amorphous phase of InGaZnO$_4$ (270 K/ps quench), O atom (bonded to 2 In, 1 Ga and 1 Zn at 1.96 to 2.23 Å), defect-free, quenched sample 7 / LAK on r2SCAN geometries (remark: such values missed their lab check; a learned potential made the glass) / oxygen-17 quadrupolar coupling C_Q: -3.94 MHz